DFT results

We ran DFT-r2SCAN on an O atom (bonded to 2 In and 2 Zn; 2.98 Å from the defect) at interstitial H (charge -1; as H on metal; nearest metals Zn at 1.7 Å, Zn at 1.9 Å, Zn at 2.1 Å, Ga at 2.7 Å and Zn at 2.7 Å) in amorphous InGaZnO4 of low density (5.53 g/cm³) (remark: such values missed their lab check; a learned potential made the glass; usually not the lowest form at this charge) and found that its quadrupole coupling C_Q of ¹⁷O is 3.66 MHz and its field-gradient asymmetry η is 0.35.

When an O atom (neighbours Zn at 1.99 Å (which has 3 O), In at 2.15 Å (6 O), In at 2.17 Å (6 O); 2.88 Å from the defect) at interstitial H (charge -1; as H on metal; nearest metals Zn at 1.6 Å, In at 1.8 Å, In at 3.0 Å, Ga at 3.2 Å and In at 3.2 Å) in amorphous In-Ga-Zn oxide (In:Ga:Zn = 4:1:1) is calculated with DFT-r2SCAN (remark: such values missed their lab check; a learned potential made the glass; usually not the lowest form at this charge), the quadrupole coupling C_Q of ¹⁷O is 2.57 MHz and the field-gradient asymmetry η is 0.63.